gaseous MnH(CO)4, name: tetracarbonylhydridomanganese
functional: ωB97M-V//ωB97X-D3(BJ)
remark: not checked against measurements; far from the other functionals; a ground state's spin is unsure
adiabatic ionization energy: 7.67 eV

gaseous Zn(NHMe), name: (methylamido)zinc
functional: ωB97M-V//ωB97X-D3(BJ)
remark: not checked against measurements; a ground state's spin is unsure; the ion is at best metastable
adiabatic ionization energy: 7.72 eV